{"compound": "PdBa2F6", "space_group": "I4/mmm", "method": "MACE-MPA-0 (machine-learned potential)", "remark": "doubtful: it relaxed to a cell whose proportions differ from the given one's by over 8%", "lowest optical phonon at the zone centre (negative if imaginary) [cm⁻¹]": 39.29}
{"compound": "Zr4PdNi", "space_group": "I422", "method": "PET-OMat-S (machine-learned potential)", "lowest optical phonon at the zone centre (negative if imaginary) [cm⁻¹]": 85.69}
{"compound": "K2InBiCl6", "space_group": "R3", "method": "MACE-MPA-0 (machine-learned potential)", "lowest optical phonon at the zone centre (negative if imaginary) [cm⁻¹]": 45.30}
{"compound": "Hf5P4", "space_group": "I4/m", "method": "PET-OMAD-S (machine-learned potential)", "lowest optical phonon at the zone centre (negative if imaginary) [cm⁻¹]": 67.37}